Calculated properties

Rh(CH₃)(PF₃)₂* dissociation into Rh(PF₃)₂* and CH₃* on Rh(100) / rev-vdW-DF2 (remark: the barrier may be far too high, as the path may not begin at the reactant's lowest pose) / Rh-C bond length in the transition state (breaking bond): 2.59 Å / rigid-slab imaginary frequency at the first-order saddle point, given as a positive number: 50 cm^-1 / net charge on the adsorbate at the saddle point (Bader partitioning): -0.23 e / zero-point energy correction to the forward activation energy: -0.04 eV